{"compound": "yttrium copper silicide YCu₂Si₂", "space_group": "I4/mmm", "system": "(100) surface plane, 7.9-Å-thick slab", "method": "OFR2", "E_vac − E_F [eV]": 4.12}
{"compound": "zirconium platinum nitride Zr₃PtN", "space_group": "Cmcm", "system": "(110) surface plane, 6.4-Å-thick slab", "method": "DFT-HSE06", "E_vac − E_F [eV]": 3.31}